DFT results

rhombohedral Ti4CrC2N3 (space group R3m), F dopant on a N site (site 1 of 3), 1 in 12 / r2SCAN+rVV10 (remark: doubtful) / total spin magnetic moment of the cell 8.475 μB